Simulation summary

r²SCAN with HSE06 band edges predicts that W on Sb's site in SbO(AsO4) (space group P212121) (in the growth that favours it most) (remark: further charges may be stable) has an energy of formation for net charge +1 with the electron chemical potential at the VBM of -2.58 eV and an energy of formation for net charge 0 with the electron chemical potential at the VBM of 0.48 eV.

r²SCAN with spin–orbit coupling gives Ni9RhPt2 (space group P4/mmm) an orbital moment per Rh atom (M ∥ c) of 0.069 Bohr magnetons, an orbital moment per Pt atom (M ∥ c) of 0.117 Bohr magnetons, a m_L(Rh) with spins along the a direction of 0.074 Bohr magnetons and a m_L(Pt) with spins along the a direction of 0.115 Bohr magnetons.

DFT (r2SCAN) predicts that the 193Ir Mössbauer spectrum of La2IrSn4 (space group Amm2) has a quadrupole splitting ΔE_Q of Ir of -0.70 mm/s, an EFG tensor eigenvalue V_zz for Ir of -4.32 ×10²¹ V/m² and a quadrupole asymmetry parameter for iridium of 0.52.

DFT (r2SCAN) gives KOsF8 (space group P4/nmm) an EFG tensor eigenvalue V_zz for Os of -19.4 ×10²¹ V/m² and a quadrupole asymmetry parameter for osmium of 0.00.

hybrid DFT (HSE06) predicts that Sr2LaWN4 (space group Pmn21) has a calculated band-gap energy of 0.37 eV.

r²SCAN with spin–orbit coupling predicts that hole transport in SnN2S2 (space group C2/m) has a peak τ-scaled power factor σS²/τ at 300 K of 43 ×10¹⁰ W/(m K² s), a peak τ-scaled power factor σS²/τ at 600 K of 59 ×10¹⁰ W/(m K² s) and a peak τ-scaled power factor σS²/τ at 900 K of 67 ×10¹⁰ W/(m K² s).

DFT (r2SCAN) predicts that Sr6Ga2Sn (space group Immm) has a nearest-neighbour spacing d(Ga–Ga) of 2.50 Å, a shortest Sr–Ga distance of 3.25 Å and a shortest Sr–Sn distance of 3.50 Å.

DFT (r2SCAN) predicts that Sr3Pt2Si2 (space group Immm) has an EFG tensor eigenvalue V_zz for Pt of 16.1 ×10²¹ V/m² and a quadrupole asymmetry parameter for platinum of 0.99.